Calculated properties

crystal	system	method	remark	result
a-SiO2 (4.1 OH/nm²)	MoO2Cl2 adsorbed on a full inhibitor layer of (diethylamino)trimethylsilane (bound by SiMe3(NEt2) + H* → SiC3H9* + C4H11N; 2.8 per nm²), 1.45 nm² cell, gas at 10 Pa	transition-state theory on ωB97M-V//r2SCAN+rVV10	not checked against measurements; one patch of a glass that a learned potential made; the slab has a lower form; with estimated vibrations	log10 of the equilibrium fractional coverage by the intact molecule, ignoring reactions (400 °C) -9.4
clean W(110)	methoxo(methyl)bis(methylcyclopentadienyl)hafnium adsorbed on a full inhibitor layer of (dimethylamino)trimethylsilane (bound by SiMe3(NMe2) → SiC5H14N* + ½ H2; 2.0 per nm²), 1.48 nm² cell, gas at 10 Pa	transition-state theory on optB88-vdW//r2SCAN+rVV10	not checked against measurements; with estimated vibrations	log10 of the equilibrium fractional coverage by the intact molecule, ignoring reactions (250 °C) -8.2
amorphous Al2O3 with 7.2 OH per nm², carrying the product of MoF6 → MoF5* + F* (with one of the surface's O pulled off it and onto the Mo in the product's settled form, so that the unit has no bond to the surface)	H2 adsorbed, 1.11 nm² cell, gas at 10 Pa	transition-state theory on rev-vdW-DF2//r2SCAN+rVV10	not checked against measurements; one patch of a glass that a learned potential made; the precursor's own reaction is doubtful; the slab has a lower form	log10 of the equilibrium fractional coverage by the intact molecule, ignoring reactions (250 °C) -8.4
clean Ru(0001)	tricarbonyl(2,3-dimethylbutadiene)ruthenium adsorbed on a full inhibitor layer of ethanol (bound by EtOH → C2H5O* + ½ H2; 5.7 per nm²), 1.57 nm² cell, gas at 10 Pa	transition-state theory on rev-vdW-DF2//r2SCAN+rVV10	not checked against measurements; with estimated vibrations	log10 of the equilibrium fractional coverage by the intact molecule, ignoring reactions (250 °C) -11.8